Simulation summary

Crystal, Symmetry, Case, Method, Result
La2NiZn, Amm2, +3% biaxial strain in the (001) plane, r2SCAN, longest distance from Ni to its first shell of neighbours 3.257 Å; strain normal to the (001) plane -3.936 %
Mg₂N₂Ni, C2/m, +3% biaxial strain in the (001) plane, r2SCAN, longest distance from Ni to its first shell of neighbours 1.911 Å; strain normal to the (001) plane -1.739 %
WNi2, Immm, -, r2SCAN, longest distance from Ni to its first shell of neighbours 2.632 Å
Ag₃CuNi, Cm, at 8 GPa, r2SCAN, longest distance from Ni to its first shell of neighbours 2.751 Å; change in volume -5.247 %
MnP-type NiSi, Pnma, +1% uniaxial strain along [100], r2SCAN, longest distance from Ni to its first shell of neighbours 2.683 Å; mean transverse strain -0.313 %